Simulation summary

[GFN1-xTB (tight binding)] AlB5As6 [Pm, #6]: V/N = 14.4 Å³/atom